Calculated properties

* interstitially dissolved oxygen at the asymmetric 64° boundary between (8 $\bar{9}$ 1 12) and (3 2 $\bar{5}$ $\bar{1}$8) facing planes in hcp ruthenium, site ranked 2 of 159 from the most stable by a learned potential, 0.8 solute atoms per nm²: r2SCAN (remark: not checked against measurements) E$_{seg}$ relative to the most stable site in bulk Ru (negative if bound) -2.47 eV